Calculated properties

1. Ba2FePtO6 (barium iron platinum oxide) (space group Fm-3m, No. 225), +0.8% biaxial strain in the (110) plane: GGA-PBEsol V/N 12.7 Å³/atom
2. Pt2NiSn intermetallic (space group P4/mmm, No. 123): r²SCAN V/N 15.2 Å³/atom
3. AlAuSTe (space group I212121, No. 24): GGA-PBEsol V/N 24.7 Å³/atom
4. La2MnO4 (space group I4/mmm): GGA-PBEsol V/N 13.2 Å³/atom